First-principles data

With GGA-PBE, we obtain for potassium hexafluoronickelate (Fm-3m) (lattice fixed to that of Rb2NiF6) a mean distance to the nearest neighbour of 2.094 Å and a mean distance from the K site to its 12 nearest neighbours of 3.070 Å.
Calculations on NaCl-type holmium bismuthide ([110]–[001] shear strain: +3%) with GGA-PBEsol yield a mean distance to the nearest neighbour of 3.140 Å, a shortest distance from Bi to its first shell of neighbours of 3.140 Å and a longest distance from Bi to its first shell of neighbours of 3.140 Å.
Calculations on ferberite (iron(II) tungstate) (+2% axial strain along [001] at fixed cross-section) with GGA-PBEsol yield a mean distance to the nearest neighbour of 1.903 Å, a shortest distance from W to its first shell of neighbours of 1.826 Å and a longest distance from W to its first shell of neighbours of 2.108 Å.
Calculations on Li2ZrWO6 (R3) (-1.5% biaxial strain in (0001), no Poisson relaxation) with GGA-PBEsol yield a mean distance to the nearest neighbour of 1.927 Å, a shortest distance from O to its first shell of neighbours of 1.862 Å and a longest distance from O to its first shell of neighbours of 2.275 Å.
Calculations on a nanosheet of GeSnO2 with GGA-PBEsol yield a mean distance to the nearest neighbour of 2.042 Å, a height between the outermost atoms of 2.349 Å, a lattice constant a of 4.098 Å, a lattice constant b of 9.756 Å and a mean distance from the Ge site to its 4 nearest neighbours of 2.077 Å.
With GGA-PBEsol, we obtain for rhombohedral aluminium carbide (+3% biaxial strain in (0001), no Poisson relaxation) a mean distance to the nearest neighbour of 1.995 Å, a shortest distance from Al to its first shell of neighbours of 1.930 Å and a longest distance from Al to its first shell of neighbours of 2.222 Å.
With GGA-PBE, we obtain for PdNiZn2 (P4/mmm) (+1.6% axial strain along [110] at fixed cross-section) a mean distance to the nearest neighbour of 2.559 Å, a shortest distance from Pd to its first shell of neighbours of 2.645 Å and a longest distance from Pd to its first shell of neighbours of 3.058 Å.
Calculations on Ta2WMoSe8 (Pmm2) (+3.6% biaxial strain in (010), no Poisson relaxation) with PBE+D3(BJ) yield a mean distance to the nearest neighbour of 2.577 Å, a shortest distance from Ta to its first shell of neighbours of 2.597 Å and a longest distance from Ta to its first shell of neighbours of 2.619 Å.